First-principles data

- uncovered (0001) face of ruthenium, surface Ru atom (bonded to 9 Ru, and to O and C of the adsorbate; level with the adsorbate-free surface's top heavy atom; one of 4 alike) beside intact adsorbed dicobalt hexacarbonyl tert-butylacetylene, coverage 0.63 per nm²: r²SCAN+rVV10 (remark: partly dissociated, with a bond stretched by over 18%) shortest Ru–Ru bond length 2.56 Å, longest Ru–Ru bond length 2.77 Å, surface–adsorbate Ru–O bond length 2.15 Å, surface–adsorbate Ru–C bond length 2.16 Å